HfNb₅Mn₄Ru₂ intermetallic in Imm2, intermediate defect pair by LDA (remark: doubtful: it includes the strain energy of another functional's geometry) => pair interaction energy (negative = attractive) -0.261 eV
C₄Ge₁₁Si in Pm, neutral Va_Ge center (site 5 of 11), supercell size: 48 atoms, reference: pure elements by PBEsol (remark: doubtful) => formation energy E_f -0.1 eV
4H-cadmium dibromide, isolated sheet, 2L by HSE12s => calculated band-gap energy 4.5 eV [lab value: bulk CdBr2 (R-3m): band gap 4.5 eV]
Sb2Se2Te in R-3m, Ni substituting for Sb, 1 in 26 by PBEsol (remark: doubtful: the moment doesn't fit the electron count, so bands are partly filled on this k-mesh) => total magnetic moment per cell 1.47 Bohr magnetons, maximum local spin moment 0.894 Bohr magnetons
AsBiK₂Mg₂ in P4mm, Cu_Mg center, substituted fraction x = 1/8 by r²SCAN => unit cell dimension a 4.644 angstrom, unit-cell edge length c 8.203 angstrom, average bond length at the dopant site (4 nearest neighbors) 2.781 angstrom, relative change in mean atomic volume -2.141 %
Li₂AlPt₃Pd₆ intermetallic in C2/m by r²SCAN => average distance d_avg from Li to the 12 nearest atoms 2.733 angstrom, average distance d_avg from Al to the 12 nearest atoms 2.721 angstrom
magnesium ruthenium hydride Mg₂RuH₄ in Cmcm, Sr_Mg center, substituted fraction x = 1/16 by rev-vdW-DF2 (remark: doubtful: it includes the strain energy of another functional's geometry) => substitution energy 0.1 eV
Na2AgSbBr6 in R3, I substituting for Br (site 1 of 2), 1 in 24 by LDA (remark: doubtful: it includes the strain energy of another functional's geometry) => substitution energy 0.4 eV
SrCaAg₂ intermetallic in Pmma, neutral Va_Sr center, supercell of 32 atoms by r²SCAN => density of states within about 0.4 eV of the Fermi energy 0.532 states/eV per atom
Ca₂PdAl₃ intermetallic in P6₃/mmc, (10-10) face, 4.8 Å thick layer by r²SCAN => surface energy 0.9 J/m2
SrAgAl6 in P4/mmm, neutral Sr vacancy, 32-atom cell by r²SCAN => mean radial shift ⟨Δr⟩ of the defect's first neighbours (negative if inward) -0.030 angstrom, maximum change in position of a host atom 0.090 angstrom
cobalt iodide CoI₃ in C2/m by r2SCAN+rVV10 (remark: doubtful) => direction-averaged hole mass mh (harmonic mean) 1.284 m₀